Calculated properties

WMoAl10 (P312), +2% biaxial strain in the (10-10) plane, other dimensions held | DFT-PBE | average nearest-neighbor distance: 2.797 Å | minimum first-shell distance around Mo: 2.792 Å | maximum first-shell Mo–neighbour separation r_max: 2.882 Å
GaS (R3m), using the GaSe cell parameters | PBE+D3(BJ) | average nearest-neighbor distance: 2.402 Å | mean S-site bond distance (CN = 3): 2.402 Å
2H delafossite AuAlO2, (0001) biaxial strain, ε∥ = +1%, ε⊥ = 0 | DFT-PBEsol | average nearest-neighbor distance: 1.986 Å | minimum first-shell distance around Al: 1.940 Å | maximum first-shell Al–neighbour separation r_max: 1.940 Å
Ta2Nb4CN2 (C2), uniaxial [001] strain of +1%, laterally clamped | DFT-r2SCAN | average nearest-neighbor distance: 2.171 Å | minimum first-shell distance around Nb: 2.175 Å | maximum first-shell Nb–neighbour separation r_max: 2.186 Å
body-centered cubic Nb | DFT-PBE | average nearest-neighbor distance: 2.864 Å | lattice parameter a: 3.307 Å | mean Nb-site bond distance (CN = 8): 2.864 Å; vs observed: a = 3.301 Å (bcc, 298 K)
CePb2TaO6 (R3) | DFT-PBE | average nearest-neighbor distance: 2.140 Å | lattice parameter a: 6.101 Å | cell length c: 15.27 Å
CdSnSe2 (P3m1), using the CdZnSe2 cell parameters | DFT-PBEsol | average nearest-neighbor distance: 2.500 Å | mean Sn-site bond distance (CN = 4): 2.648 Å
Al2CTe (R3m), [1-100]–[0001] shear strain: +4.5% | DFT-PBEsol | average nearest-neighbor distance: 2.141 Å | minimum first-shell distance around Al: 1.934 Å | maximum first-shell Al–neighbour separation r_max: 2.112 Å
ReTe2, sheet | DFT-PBEsol | average nearest-neighbor distance: 2.687 Å | thickness excluding van der Waals radii: 3.307 Å | lattice parameter a: 3.667 Å | mean Re-site bond distance (CN = 6): 2.687 Å
Sn5S9Se, isolated sheet, +2% equibiaxial in-plane strain | DFT-PBEsol | average nearest-neighbor distance: 2.593 Å | thickness excluding van der Waals radii: 3.140 Å | minimum first-shell distance around Se: 2.698 Å | maximum first-shell Se–neighbour separation r_max: 2.715 Å
Al4PAs3 (P3m1), using the Ga4PAs3 cell parameters | DFT-PBE | average nearest-neighbor distance: 2.447 Å | mean Al-site bond distance (CN = 4): 2.463 Å
antiperovskite Cu3PdN, (110) biaxial strain, ε∥ = +3%, ε⊥ = 0 | DFT-PBE | average nearest-neighbor distance: 2.135 Å | minimum first-shell distance around N: 1.974 Å | maximum first-shell N–neighbour separation r_max: 2.003 Å